1. 4H-silicon carbide, Si-on-C antisite defect next to Ti replacing Si, 4H polytype, charge 0, on the C site with 4 Si at 1.89 Å and the Si site with 4 C at 1.88 to 1.89 Å: r2SCAN (remark: such values missed their lab check) mean initial-state C 1s binding energy shift of 3 atoms at 2.3 Å from the defect centre, relative to the pristine crystal -0.40 eV, C 1s BE(defective) − BE(pristine), initial state only, 4-atom mean for the lower-valued of 2 kinds of site at 3.5 Å from the defect centre -0.09 eV, initial-state chemical shift of the carbon 1s binding energy, referenced to the perfect lattice, for the atom with the higher value of 2 distinct kinds lying 3.5 Å from the centre of the defect 1.00 eV